Calculated properties

Crystal  Symmetry  Case  Theory  Remark  Apparent Hall density at T = 295 K based on the magnitude of the average R<sub>H</sub> [×10²² cm⁻³]  μ<sub>H</sub>/λ at 295 K (mean free path λ in nm) [cm² V⁻¹ s⁻¹]
Zr<sub>4</sub>Al<sub>3</sub>  P6/mmm  at the r2SCAN equilibrium geometry  r2SCAN + Boltzmann transport with a constant mean free path  this method missed its lab check; may not be converged  2.07  1.75